When Li24Zr6O19(O2)5 (P1, #1) is calculated with r²SCAN+rVV10, the E_form is -2.44 eV atom⁻¹.
We ran PBEsol+DMFT at 600 K with a fixed double counting on Ti2Fe2Ir2GaGe (P-4m2, #115) (double counting: fixed, bands: pbesol, kelvin: 600) and found that its magnetic-ion PDOS normalized to the total DOS at the poorer DMFT gap edge (0 when the gap is absent or determined by a wide band) is 0.00 %.